Calculations on a (11-20) slab of Rb<sub>2</sub>NaMnH<sub>6</sub> [P-3m1] (8.9 Å film) with TASK (remark: doubtful) yield a work function of 1.2 eV. Calculations on the (100) surface of CoAuCu4Sn6 [C2/m] (12.5 Å film) with HSE12 yield a work function of 4.5 eV.